Compound & Space group & Method & Remark & Highest phonon wavenumber at q = 0 (without LO–TO splitting) [cm-1] \\
\hline
ZnSiN2 & R-3m & MACE-MPA-0 (machine-learned potential) & without LO-TO splitting & 665 \\
WMoO6 & Pm & rVV10 & without LO-TO splitting & 1001 \\
ScInN2 & C2/m & PET-OMat-S (machine-learned potential) & without LO-TO splitting & 559 \\
CoIrSi$_{2}$ & No. 4 & GGA-PBEsol & without LO-TO splitting & 423 \\
zinc metastannate (ZnSnO$_{3}$) & No. 12 & MACE-MPA-0+D3(BJ) (machine-learned potential) & without LO-TO splitting & 646 \\
Sn$_{2}$Zn$_{2}$Ni$_{3}$ & No. 12 & PET-OMat-S (machine-learned potential) & without LO-TO splitting & 239 \\
KLuF4 & R-3m, no. 166 & GGA-PBE & doubtful; without LO-TO splitting & 451 \\
chalcopyrite lithium gallium selenide & - & GGA-PBEsol & without LO-TO splitting & 346 \\